DFT results

crystal, system, theory, remark, 0 K thermochemical limit for the reaction [eV]
the gas-phase dissociative ionization e⁻ + RuH2(CO)4 → RuH2(CO)3 + CO⁺ + 2 e⁻, -, ωB97M-V//ωB97X-D3(BJ), not checked against measurements, 15.72
the gas-phase dissociative electron attachment e⁻ + Ru(CNMe) → Ru⁻ + CNMe, CNMe: methyl isocyanide, PBE0-D3(BJ)//ωB97X-D3(BJ), not checked against measurements; an atom's spin-orbit lowering may be too small, 1.16
gas-phase dissociative ionization e⁻ + SiCpH2 → SiCpH + H⁺ + 2 e⁻, -, r²SCAN-D4//ωB97X-D3(BJ), not checked against measurements, 15.95
electron-attachment-induced fragmentation of an isolated (InI₃)2 cluster into InI₃⁻ and InI₃, -, r²SCAN-D4//ωB97X-D3(BJ), not checked against measurements, -1.62
dissociative ionization of gaseous NbH by electron impact to give Nb + H⁺ + 2 e⁻, -, PBE0-D3(BJ)//ωB97X-D3(BJ), not checked against measurements, 16.19
"dissociative electron ionisation of an isolated GeHF₂Cl molecule into GeHFCl⁺, atomic fluorine and 2 outgoing electrons", -, PBE0-D3(BJ)//ωB97X-D3(BJ), not checked against measurements, 13.76
the gas-phase ion-pair formation e⁻ + Mg(OMe) → Mg⁺ + OCH3⁻ + e⁻, -, PBE0-D3(BJ)//ωB97X-D3(BJ), not checked against measurements, 8.58
gas-phase ion-pair formation e⁻ + SiHMe(OEt) → SiHMe⁻ + OEt⁺ (rearranged) + e⁻, -, CCSD(T)//ωB97X-D3(BJ), not checked against measurements, 9.38
gas-phase dissociative ionization e⁻ + GeMe3(OAc) → GeMe2(OAc)⁺ + CH3 + 2 e⁻, -, ωB97M-V//ωB97X-D3(BJ), not checked against measurements, 9.12
the gas-phase dissociative ionization e⁻ + LaCl → La + Cl⁺ + 2 e⁻, -, PBE0-D3(BJ)//ωB97X-D3(BJ), "not checked against measurements; includes a large, rough spin-orbit shift; a ground state's spin is unsure; an atom's spin-orbit lowering may be too small", 18.06
F atom elimination from CHFClI upon gas-phase electron capture to leave the CHClI⁻ anion, -, CCSD(T)//ωB97X-D3(BJ), not checked against measurements, 2.81
gas-phase dissociative ionization e⁻ + AlCl2(OiPr) → AlCl(OiPr) + Cl⁺ + 2 e⁻, -, ωB97M-V//ωB97X-D3(BJ), not checked against measurements, 18.11
"dissociative electron ionisation of an isolated GeHI molecule into GeH⁺, atomic iodine and 2 outgoing electrons", -, r²SCAN-D4//ωB97X-D3(BJ), not checked against measurements, 10.87
gas-phase dissociative ionization e⁻ + GaF3(py) → GaF3⁺ + pyridine + 2 e⁻, py: pyridine, r²SCAN-D4//ωB97X-D3(BJ), not checked against measurements, 15.25
the gas-phase ion-pair formation e⁻ + SBr → S⁺ + Br⁻ + e⁻, -, CCSD(T)//ωB97X-D3(BJ), not checked against measurements, 9.38
gas-phase dissociative ionization e⁻ + MoCp2 → MoCp + Cp⁺ + 2 e⁻, -, ωB97M-V//ωB97X-D3(BJ), not checked against measurements, 13.75
dissociative ionization of gaseous SnCl₂Br₂ into SnCl₂Br + Br⁺ + 2 e⁻ by electron impact, -, r²SCAN-D4//ωB97X-D3(BJ), not checked against measurements, 14.75
the gas-phase dissociative ionization e⁻ + SiCpCl → SiCp + Cl⁺ + 2 e⁻, -, CCSD(T)//ωB97X-D3(BJ), not checked against measurements, 17.38
Cl atom elimination from GaCl₂ upon gas-phase electron capture to leave the GaCl⁻ anion, -, CCSD(T)//ωB97X-D3(BJ), not checked against measurements, 1.77
gas-phase ion-pair formation e⁻ + SH(OiPr) → S(OiPr)⁺ + H⁻ + e⁻, -, ωB97M-V//ωB97X-D3(BJ), not checked against measurements, 10.89
the gas-phase dissociative ionization e⁻ + GaMe2(PH3) → GaMe(PH3)⁺ + CH3 + 2 e⁻, -, B2GP-PLYP-D3(BJ)//ωB97X-D3(BJ), not checked against measurements, 8.41
the gas-phase dissociative electron attachment e⁻ + Ga(allyl)Me2 → Ga(allyl)Me⁻ + CH3, -, B2GP-PLYP-D3(BJ)//ωB97X-D3(BJ), not checked against measurements, 1.86
electron-impact dissociative attachment of AlFCl gas forming AlCl and F⁻, -, PBE0-D3(BJ)//ωB97X-D3(BJ), not checked against measurements, 1.38
gas-phase dissociative ionization e⁻ + Si(nBu)Cl2 → SiCl2 + nBu⁺ (rearranged) + 2 e⁻, -, PBE0-D3(BJ)//ωB97X-D3(BJ), not checked against measurements, 9.09
electron-impact dissociative attachment of HfCl₄(C₂H₄) gas forming HfCl₃(C₂H₄) and Cl⁻, -, ωB97M-V//ωB97X-D3(BJ), not checked against measurements, 0.59
the gas-phase dissociative ionization e⁻ + GeMe3(iPr) → GeMe2(iPr) + CH3⁺ + 2 e⁻, -, r²SCAN-D4//ωB97X-D3(BJ), not checked against measurements, 13.31
gas-phase ion-pair formation e⁻ + SiMe2(SH) → SiMe(SH)⁺ + CH3⁻ + e⁻, -, ωB97M-V//ωB97X-D3(BJ), not checked against measurements, 10.29
Cl atom elimination from WFCl₅ upon gas-phase electron capture to leave the WFCl₄⁻ anion, -, PBE0-D3(BJ)//ωB97X-D3(BJ), not checked against measurements, -0.84
"dissociative electron ionisation of an isolated CrCl₃ molecule into CrCl₂⁺, atomic chlorine and 2 outgoing electrons", -, PBE0-D3(BJ)//ωB97X-D3(BJ), not checked against measurements, 12.62
gas-phase dissociative ionization e⁻ + InCl(OEt) → InCl + OEt⁺ (rearranged) + 2 e⁻, -, B2GP-PLYP-D3(BJ)//ωB97X-D3(BJ), not checked against measurements, 7.31
gas-phase ion-pair formation e⁻ + Co(CO)2(NO)(NCMe) → Co(CO)2(NO)⁻ + MeCN⁺ + e⁻, NCMe: acetonitrile, ωB97M-V//ωB97X-D3(BJ), not checked against measurements; spin-contaminated, 11.19
capture of a free electron by vapor-phase IrF(NH₂) with dissociation to IrF⁻ + NH₂, -, ωB97M-V//ωB97X-D3(BJ), not checked against measurements; a ground state's spin is unsure, 2.01